First-principles data

Compound & Symmetry & System & Theory & Remark & Result \\
\hline
LaPtSb & P63mc & - & LDA & - & mean density of states in a window of roughly ±0.4 eV centred on EF 0.371 states/eV per atom \\
Ti2MoC2Si & No. 156 & neutral Mo antisite on the Ti site (site 3 of 4), 48 atoms per supercell & r2SCAN & - & mean density of states in a window of roughly ±0.4 eV centred on EF 0.401 states/eV per atom \\
Ni3In & P63/mmc & V substituting for In, 25% V & HSE06 & doubtful: a missing or small moment may come from starting with too little spin, or none & mean density of states in a window of roughly ±0.4 eV centred on EF 0.400 states/eV per atom; net μ_spin per cell 0.000 μB; maximum site-projected spin moment 0.000 μB \\
Mg3Zr2 & R-3m & Cd substituting for Mg (next to 9 Mg and 3 Zr), 3.7% Cd & r2SCAN & - & mean density of states in a window of roughly ±0.4 eV centred on EF 0.704 states/eV per atom \\